DFT results

harmonic transition-state theory on RPBE//rev-vdW-DF2 predicts that the surface reaction SiH3Cl_ads → SiH2Cl_ads + H_ads on single-crystal Mo(111) (remark: it probably has a faster way to split) has a log10(k1/s⁻¹), forward step, T = 200 °C of 12.8, a log10(k1/s⁻¹), forward step, T = 300 °C of 12.9, a log10(k1/s⁻¹), forward step, T = 400 °C of 12.9, a log10 of the backward rate constant in site⁻¹ s⁻¹ at 300 °C and unit coverages of 0.0 and a log₁₀ of the surface reaction probability per collision from the gas phase at 300 °C of 0.0.
harmonic transition-state theory on RPBE//rev-vdW-DF2 predicts that the surface reaction RuO(CH2CHCHCH2)_ads → Ru(CH2CHCHCH2)_ads + O_ads on single-crystal Ru(10-15) (remark: a bond is so stretched that an adsorbate may be little more than its pieces) has a log10(k1/s⁻¹), forward step, T = 200 °C of 8.8, a log10(k1/s⁻¹), forward step, T = 300 °C of 9.5 and a log10(k1/s⁻¹), forward step, T = 400 °C of 9.9.